1. VB3 [C2/m]: r2SCAN meta-GGA minimum distance between any two atoms 1.734 Å
2. In2ZrTe3 [C2/m]: r2SCAN meta-GGA minimum distance between any two atoms 2.932 Å